Q: What does ωB97X-D3(BJ) give for an intermediate of the gas-phase protolysis Rh(CH2CHCH2)(CO)2 + PH3 → Rh(PH2)(CO)2 + CH3CHCH2 (singlet, whose only reacting bonds are the old Rh-C and the new Rh-P)?
A: The H–C distance (bond formed in the reaction) is 2.50 Å and the bond order (Mayer) of the H–C bond formed on going from reactants to products is 0.04.

Task: estimate the ωB97X-D3(BJ) result for the transition state of the gas-phase protolysis Pt(CH3)CpF2 + HF → PtCpF3 + CH4 (singlet path).
Answer: length of the forming H–C bond 1.16 Å and Mayer bond order of the incipient H···C bond 0.76

Task: estimate the ωB97X-D3(BJ) result for the transition state of the gas-phase protolysis InCp + HBr → InBr + CpH (singlet path).
Answer: length of the forming H–C bond 1.57 Å and Mayer bond order of the incipient H···C bond 0.29